Calculated properties

crystal  symmetry  case  theory  remark  thin-film resistivity at 295 K (5 nm thick) [μΩ cm]  thin-film resistivity at 295 K (10 nm thick) [μΩ cm]  thin-film resistivity at 295 K (20 nm thick) [μΩ cm]
LiIrGa₂  Fm3̄m  (111) single crystal, transport along [101̄], fully diffuse surface scattering (p = 0)  r2SCAN + a Boltzmann size-effect model  not checked against measurements; its bulk resistivity comes from a calculation that missed its lab check  25.5  21.4  19.3